Computed values

BaOSZn (Cmcm)
functional: r²SCAN
ρ: 5.33 g cm⁻³
energy relative to competing phases: -22 meV atom⁻¹
E_coh per atom: 4.38 eV/atom

Al₈Cu (I4/mmm)
functional: r²SCAN
ρ: 3.36 g cm⁻³
energy relative to competing phases: 54 meV atom⁻¹
E_coh per atom: 3.64 eV/atom
density of states at the Fermi level: 0.34 per eV per atom

Ag₂AlSc (Fm3̄m)
functional: r²SCAN
ρ: 6.77 g cm⁻³
energy relative to competing phases: -11 meV atom⁻¹
E_coh per atom: 3.67 eV/atom
density of states at the Fermi level: 0.37 per eV per atom

Mg2ZrIr3 (P-3m1)
functional: r²SCAN
ρ: 12.57 g cm⁻³
energy relative to competing phases: 12 meV atom⁻¹
E_coh per atom: 5.76 eV/atom
density of states at the Fermi level: 0.31 per eV per atom

Pt₃Tb₄Zn (Pmm2)
functional: r²SCAN
ρ: 11.91 g cm⁻³
energy relative to competing phases: 2 meV atom⁻¹
density of states at the Fermi level: 0.57 per eV per atom

As₃Ca₂Pd₄ (I4̄m2)
functional: r²SCAN
ρ: 6.83 g cm⁻³
energy relative to competing phases: 9 meV atom⁻¹
E_coh per atom: 4.10 eV/atom
density of states at the Fermi level: 0.37 per eV per atom

Au₃Yb (Pmmn)
functional: r2SCAN+rVV10
ρ: 16.53 g cm⁻³
energy relative to competing phases: -23 meV atom⁻¹
E_coh per atom: 4.10 eV/atom
density of states at the Fermi level: 1.22 per eV per atom

Ge₃Ti₄V (P3̄1m)
functional: r²SCAN
ρ: 6.15 g cm⁻³
energy relative to competing phases: 0 meV atom⁻¹
E_coh per atom: 5.10 eV/atom
density of states at the Fermi level: 0.56 per eV per atom

Li₈Mn₄O₁₁ (P1)
functional: r²SCAN
ρ: 3.76 g cm⁻³
energy relative to competing phases: 4 meV atom⁻¹
E_coh per atom: 4.66 eV/atom

Al₂Ge₂La (P3̄m1)
functional: r²SCAN
ρ: 4.99 g cm⁻³
energy relative to competing phases: -34 meV atom⁻¹
E_coh per atom: 4.32 eV/atom
density of states at the Fermi level: 0.35 per eV per atom

AuBiO₂ (C2/c)
functional: r²SCAN
ρ: 9.51 g cm⁻³
energy relative to competing phases: 97 meV atom⁻¹
E_coh per atom: 3.62 eV/atom

C40 Si₂Ta (P6₄22)
functional: r²SCAN
ρ: 9.12 g cm⁻³
energy relative to competing phases: -99 meV atom⁻¹
E_coh per atom: 6.20 eV/atom
density of states at the Fermi level: 0.31 per eV per atom
measured: density 9.2 g/cm³

VMoSe2S2 (P-6m2)
functional: r2SCAN+rVV10
ρ: 5.33 g cm⁻³
energy relative to competing phases: 39 meV atom⁻¹
E_coh per atom: 4.64 eV/atom
density of states at the Fermi level: 0.21 per eV per atom

Lu6WO12 (R-3)
functional: r²SCAN
ρ: 9.76 g cm⁻³
energy relative to competing phases: -10 meV atom⁻¹
E_coh per atom: 7.18 eV/atom

Fe₂O₇Sr₂ (Fd3̄m)
functional: r²SCAN
ρ: 5.06 g cm⁻³
energy relative to competing phases: 247 meV atom⁻¹
E_coh per atom: 4.81 eV/atom
density of states at the Fermi level: 0.22 per eV per atom

Cu4SnP10 (R3m)
functional: r²SCAN
ρ: 4.18 g cm⁻³
energy relative to competing phases: -24 meV atom⁻¹
E_coh per atom: 3.69 eV/atom

TiTaN (Pmn21)
functional: r²SCAN
ρ: 10.58 g cm⁻³
energy relative to competing phases: 42 meV atom⁻¹
E_coh per atom: 7.08 eV/atom
density of states at the Fermi level: 0.28 per eV per atom

Nb2N (Pnma)
functional: r²SCAN
ρ: 8.18 g cm⁻³
E_coh per atom: 6.86 eV/atom
density of states at the Fermi level: 0.475 per eV per atom
measured: Nb2N (phase not stated): density 8.08 g/cm³

Zr2PtAl3 (R-3m)
functional: r²SCAN
ρ: 7.36 g cm⁻³
energy relative to competing phases: -16 meV atom⁻¹
E_coh per atom: 5.53 eV/atom
density of states at the Fermi level: 0.29 per eV per atom

PdTe₄ (Pmna)
functional: r²SCAN
ρ: 7.04 g cm⁻³
energy relative to competing phases: 72 meV atom⁻¹
E_coh per atom: 2.76 eV/atom
density of states at the Fermi level: 0.40 per eV per atom

GeAs2Se4 (R-3m)
functional: r2SCAN+rVV10
ρ: 5.63 g cm⁻³
energy relative to competing phases: 73 meV atom⁻¹
E_coh per atom: 3.12 eV/atom

perovskite O₃PrSc
functional: HSE
ρ: 5.94 g cm⁻³
energy relative to competing phases: -41 meV atom⁻¹
measured: density 5.965 g/cm³ (perovskite, from unit-cell volume)

C₂CaMnO₆ (R3̄)
functional: r²SCAN
ρ: 3.19 g cm⁻³
energy relative to competing phases: -1 meV atom⁻¹
E_coh per atom: 5.85 eV/atom
measured: density 3.12 g/cm³ (kutnahorite, dolomite type, specific gravity)

CrCu3Si8P12 (P1)
functional: HSEsol
ρ: 3.25 g cm⁻³
energy relative to competing phases: 35 meV atom⁻¹

HgPd₅Sb (P4/mmm)
functional: r²SCAN
ρ: 11.64 g cm⁻³
energy relative to competing phases: 9 meV atom⁻¹
E_coh per atom: 3.68 eV/atom
density of states at the Fermi level: 0.32 per eV per atom

Ca₃Ni₁₄Si (Cmmm)
functional: r²SCAN
ρ: 6.70 g cm⁻³
energy relative to competing phases: 8 meV atom⁻¹
E_coh per atom: 4.40 eV/atom
density of states at the Fermi level: 0.77 per eV per atom

Mg₇O₃₂PdSc₁₆ (P4̄3m)
functional: r2SCAN0
ρ: 3.75 g cm⁻³
energy relative to competing phases: 80 meV atom⁻¹

GeTbZn (P6₃/mmc)
functional: r2SCAN+rVV10
ρ: 8.27 g cm⁻³
energy relative to competing phases: -72 meV atom⁻¹
density of states at the Fermi level: 0.17 per eV per atom

Cu₂S₂SiTe₂Zn (Fmm2)
functional: r2SCAN+rVV10
ρ: 5.16 g cm⁻³
energy relative to competing phases: 78 meV atom⁻¹
E_coh per atom: 3.61 eV/atom

monazite LaO₄P
functional: r2SCAN+rVV10
ρ: 5.10 g cm⁻³
energy relative to competing phases: -198 meV atom⁻¹
E_coh per atom: 6.55 eV/atom
measured: density 5.08 g/cm³ (monazite, calculated from cell)

BaAg3Zn2 (Cmcm)
functional: r2SCAN+rVV10
ρ: 7.65 g cm⁻³
energy relative to competing phases: -17 meV atom⁻¹
E_coh per atom: 2.73 eV/atom
density of states at the Fermi level: 0.41 per eV per atom

Al₄BaNi (Pmma)
functional: r²SCAN
ρ: 4.05 g cm⁻³
energy relative to competing phases: 24 meV atom⁻¹
E_coh per atom: 3.92 eV/atom
density of states at the Fermi level: 0.30 per eV per atom